r²SCAN gives orthorhombic Y₄O₄S₃ (No. 38) an electronic permittivity by r2SCAN of 5.47.
r²SCAN gives wurtz-stannite Ag₂HgGeS₄ (No. 31) an electronic permittivity by r2SCAN of 7.39.
r²SCAN predicts that K2CuNbSe4 (Fddd) has an electronic permittivity by r2SCAN of 5.06.
r²SCAN predicts that monoclinic LaMoO₄ (No. 14) has an electronic permittivity by r2SCAN of 6.07.
r²SCAN gives orthorhombic Ca₂SnO₄ (No. 55) an electronic permittivity by r2SCAN of 3.66.
r²SCAN predicts that tetragonal Cu₂GaBS₄ (No. 82) has an electronic permittivity by r2SCAN of 7.51.
r²SCAN predicts that MgTa2N4 (Cmcm) has an electronic permittivity by r2SCAN of 10.24.
r²SCAN predicts that monoclinic Ag₂GeS₃ (No. 14) has an electronic permittivity by r2SCAN of 6.42.